DFT results

With HSE06, we obtain for a scandium–aluminum defect pair (ScHf–AlHf) in ferroelectric orthorhombic HfO2 (remark: the host may rearrange around Al_Hf–Sc_Hf(0)) a (-2/0) thermodynamic transition level above the valence band edge of 1.56 eV and a (-2/0) thermodynamic transition level below the conduction band edge of 4.53 eV.

With r2SCAN+rVV10, we obtain for Pt2SbS6 (C2/m, #12) a bulk layer spacing d of 5.61 Å and a closest interlayer contact distance of 3.47 Å.

Calculations on a magnesium atom occupying an yttrium lattice site (MgY) in strontium yttrium fluoride SrYF5 (C2/c, #15) (in the growth that favours it most) with r2SCAN with HSE06 band edges (remark: further charges may be stable) yield a defect formation energy at the valence band maximum (q = 0) of 2.21 eV and a defect formation energy at the valence band maximum (q = -1) of 3.98 eV.

Calculations on a (101) slab of thallium silver sulfide TlAgS (Pnma, #62) (Ag termination above Tl2S) with r2SCAN yield a specific surface energy of 0.30 J m⁻².

With r2SCAN+rVV10, we obtain for TiAt2 (P-3m1, #164) an unsigned on-site spin magnetic moment (Ti, w/ SOC) of 1.65 μ_B.

Calculations on a (110) slab of silver gallium aluminum selenide Ag2GaAlSe4 (I-4, #82) (Se termination above AgAl, from the bulk band edges) with r2SCAN+rVV10 yield a conduction band minimum below the vacuum level of 4.55 eV.

With r2SCAN with HSE06 band edges, we obtain for an oxygen vacancy (VO) in NbO5As (P4/n, #85) (site 2c at 0.25 0.25 0.73, in the growth that favours it most) (remark: further charges may be stable) an energy of defect formation with the Fermi level at the gap centre of 0.48 eV.

With r2SCAN, we obtain for a (101) slab of titanium platinum aluminum antimonide Ti2Pt2AlSb (I-42d, #122) (half a plane of Pt termination above TiSb, from the bulk band edges) a conduction band minimum below the vacuum level of 3.63 eV.

With r2SCAN+rVV10 with HSE06 band edges, we obtain for a sulfur-on-phosphorus antisite (SP) in InCdPS (R3m, #160) (in the growth that favours it most) an energy of defect formation with the Fermi level at the gap centre of -0.17 eV.

With r2SCAN, we obtain for migration of the hafnium interstitial in aluminum nitride AlN (q=+4) (remark: In r2SCAN a form with the displaced host atom further from the guest, or the host further rearranged, lies up to 0.6 eV below the lowest compact form; this method missed its lab check) a diffusion barrier in the (0 0 1) plane of 1.80 eV.

With r2SCAN+rVV10 with HSE06 band edges, we obtain for a neodymium atom occupying a strontium lattice site (NdSr) in strontium indium selenide SrIn2Se4 (Fddd, #70) (site 8a at 0.12 0.12 0.12) (remark: further charges may be stable) a number of unpaired non-4f electrons (q = +1) of 0.00 and a number of unpaired non-4f electrons (q = 0) of 1.

Calculations on F on O's site in Ag2BiO3 (Pnn2) (site 4c at 0.11 0.71 0.51, in equilibrium with the phases into which the crystal would decompose) with r2SCAN with HSE06 band edges (remark: further charges may be stable) yield a defect formation energy at the valence band maximum (q = +1) of -0.10 eV and a defect formation energy at the valence band maximum (q = -1) of 1.40 eV.

With HSE06, we obtain for a (010) slab of barium niobium oxide BaNb2O6 (C2221, #20) (4 O termination above 2 O, from the bulk band edges) a conduction band minimum below the vacuum level of 2.54 eV.

Calculations on a (10-10) slab of titanium aluminum silicide Ti6AlSi (P-6m2, #187) (TiAl termination above 2 Ti) with r2SCAN yield a workfunction of 4.12 eV.

Calculations on Cr3Sr2As2O2 (I4/mmm, #139) with r2SCAN yield an average volume per atom of 17.0 Å³/atom.

Calculations on interstitial hydrogen (H_{i}) in skutterudite Ge3Ir2S3 (in the growth that favours it most) with r2SCAN with HSE06 band edges yield an energy of defect formation with the Fermi level at the gap centre of 0.98 eV.